Computed values

An Ag substitutional on Ga in GaN (gallium nitride) (charge 0, spin 1, about Cs symmetry, nucleus: Ga with 4 N at 1.93 to 1.95 Å, 1.93 Å from the atom with the most spin, mean of 2 alike) was studied in PBEsol on HSE06 geometries, where its quadrupole coupling eQVzz/h of ⁶⁹Ga equals 5.83 MHz and its net spin on the atom (in its Voronoi cell) equals 0.001 electrons.
The complex formed by a Mg substitutional on Ga and a C substitutional on O in beta-gallium(III) oxide [C2/m] (charge +2, spin 1/2, on the O site with 3 Ga at a mean 1.91 Å and the Ga site with 6 O at a mean 2.00 Å, about C1 symmetry, nucleus: Ga with 4 O at 1.79 to 1.95 Å, 2.59 Å from the atom with the most spin) was studied in DD-PBE0 on HSE06 geometries, where its quadrupole coupling eQVzz/h of ⁶⁹Ga equals 39.8 MHz and its net spin on the atom (in its Voronoi cell) equals 0.017 electrons.